Computed values

Within DFT-HSE06, the C–Mg complex (C_O–Mg_Hf) in monoclinic HfO₂ (charge 0, spin 1, on the O site with 3 Hf at a mean 2.08 Å, about C1 symmetry, nucleus: Hf with 6 O at 2.09 to 2.18 Å and 1 C at 2.34 Å, 2.34 Å from the atom with the most spin) (remark: the ground state is unsure; the isotropic part lacks core polarization) is found to have a principal component of A(¹⁷⁷Hf) with the smallest absolute value of 46.5 MHz, a ¹⁷⁷Hf HFC principal value Aii (second largest in magnitude) of 47.9 MHz and a ¹⁷⁷Hf principal hyperfine coupling constant (largest in magnitude) of 62.3 MHz.